With DFT-r2SCAN, we obtain for BAs (F-43m) with Se on 6.25% of the As sites (2.3×10²¹ cm⁻³) (periodic array of neutral dopants, at the undoped r2SCAN lattice, site symmetry -43m) (remark: not checked against measurements) an interatomic distance from Se averaged over its first nearest neighbors (1NN) of 2.132 Å, a Se off-center displacement of 0.00 Å and an average first-shell distance around the replaced atom in the undoped lattice of 2.072 Å.